First-principles data

At the r²SCAN+rVV10 level, Ti2Zr3HfN4 (No. 8) (remark: doubtful: it includes the strain energy of another functional's geometry) shows an energy of mixing from Zr2TiN2 and Hf2TiN2 in the C2/m structure of -0.783 meV/atom.